Computed values

According to transition-state theory on rev-vdW-DF2//r2SCAN+rVV10, the reaction [C4H7O2]* + Ru(EtCp)2 → EtCp* + [C4H7O2]Ru(EtCp) (Ru(EtCp)2 = bis(ethylcyclopentadienyl)ruthenium) at a full inhibitor layer of butanoic acid (bound by nPrCOOH + NH2* → C4H7O2* + NH3; 4.3 per nm²) on amorphous Si3N4 with 4.3 NH2 and 4.3 NH per nm² (1.16 nm² cell, gas at 10 Pa) (remark: not checked against measurements; from a constrained structure, not a true saddle; its edge-sharing tetrahedra may be unusually reactive; one patch of a glass that a learned potential made; the slab has a lower form; with estimated vibrations) has a log10 of the forward rate constant from the adsorbed state (s⁻¹) at 250 °C of -66.9.
At the transition-state theory on rev-vdW-DF2//r2SCAN+rVV10 level, the reaction MoCl5 → MoCl4* + Cl* (opening one of the surface's Si-O bonds) on a-SiO2 surface terminated by 4.1 Si-CH3 nm⁻² (1.45 nm² slab cell, gas phase at 10 Pa) (remark: this method missed its lab check on sticking probabilities; may include the release of crowding strain; one patch of a glass that a learned potential made; the slab may have a lower form; with estimated vibrations) shows a log10 of the forward rate constant from the adsorbed state (s⁻¹) at 250 °C of -5.6.
According to transition-state theory on optB88-vdW//r2SCAN+rVV10, the reaction HfCp(NMe2)3 → Hf(C5H5)(NMe2)2* + NMe2* (HfCp(NMe2)3 = (cyclopentadienyl)tris(dimethylamido)hafnium) at a full inhibitor layer of aniline (bound by aniline → C6H6N* + ½ H2; 1.9 per nm²) on clean Ru(0001) (1.57 nm² slab cell, gas phase at 10 Pa) (remark: not checked against measurements; an unconfirmed saddle; with estimated vibrations) has a log10 of the forward rate constant from the adsorbed state (s⁻¹) at 250 °C of -14.0.
At the transition-state theory on optB88-vdW//r2SCAN+rVV10 level, the reaction Hf(OtBu)4 → Hf(OtBu)3* + OtBu* (Hf(OtBu)4 = tetrakis(tert-butoxo)hafnium) at a full inhibitor layer of trimethoxy(propyl)silane (bound by Si(nPr)(OMe)3 → SiC5H13O2* + CH2O* + ½ H2; 2.0 per nm²) on clean W(110) (1.48 nm² slab cell, gas phase at 10 Pa) (remark: not checked against measurements; from a constrained structure, not a true saddle; the inhibitors move aside, over an unknown barrier; with estimated vibrations) shows a log10 of the forward rate constant from the adsorbed state (s⁻¹) at 250 °C of -34.4.
According to transition-state theory on optB88-vdW//r2SCAN+rVV10, the reaction O-[C5H13O2Si]* + Hf(NEtMe)4 → O-Hf(NEtMe)3* + [C5H13O2Si]NEtMe* (Hf(NEtMe)4 = tetrakis(ethylmethylamido)hafnium) at a full inhibitor layer of trimethoxy(propyl)silane (bound by Si(nPr)(OMe)3 + H* → SiC5H13O2* + CH4O; 2.5 per nm²), less one molecule per cell, on amorphous HfO2 with 6.7 OH/nm² (1.19 nm² slab cell, gas phase at 10 Pa) (remark: not checked against measurements; an unconfirmed saddle; crowded by its periodic images; one patch of a glass that a learned potential made; with estimated vibrations) has a log10 of the forward rate constant from the adsorbed state (s⁻¹) at 250 °C of -7.3.
According to transition-state theory on ωB97M-V//r2SCAN+rVV10, the reaction Mo(CO)6 → Mo(CO)5* + CO at a full inhibitor layer of pivalic acid (bound by tBuCOOH + OH* → C5H9O2* + H2O; 3.6 per nm²) on amorphous Al2O3 with 7.2 OH/nm² (1.11 nm² slab cell, gas phase at 10 Pa) (remark: not checked against measurements; from a constrained structure, not a true saddle; one patch of a glass that a learned potential made; the slab has a lower form; with estimated vibrations) has a log10 of the forward rate constant from the adsorbed state (s⁻¹) at 250 °C of -43.7.
At the transition-state theory on HSE06-D3(BJ)//r2SCAN+rVV10 level, the reaction O-H* + RuCpEt(CO)2 → O-Ru(C5H5)(CO)2* + C2H6 (RuCpEt(CO)2 = dicarbonyl(cyclopentadienyl)(ethyl)ruthenium) on hydroxylated monoclinic ZrO2(-111) with 4.5 bridging OH nm⁻² (1.33 nm² slab cell, gas phase at 10 Pa) (remark: r2SCAN+rVV10 missed its lab check on sticking probabilities; the saddle may be that of another motion; with estimated vibrations) shows a log10 of the forward rate constant from the adsorbed state (s⁻¹) at 250 °C of -3.1.
According to transition-state theory on rev-vdW-DF2//r2SCAN+rVV10, the reaction [C5H7O2]* + MoCl5 → Cl* + [C5H7O2]MoCl4* at a full inhibitor layer of acetylacetone (enol) (bound by Hacac + OH* → C5H7O2* + H2O; 3.1 per nm²), less one molecule per cell, on amorphous Ta2O5 with 4.7 OH per nm² (1.27 nm² cell, gas at 10 Pa) (remark: not checked against measurements; one patch of a glass that a learned potential made; the slab has a lower form; with estimated vibrations) has a log10 of the forward rate constant from the adsorbed state (s⁻¹) at 400 °C of 2.1.